Computed values

Ga1 O1 (F-43m, #216) was studied in SCAN, where its E_f equals -1.05 eV per atom.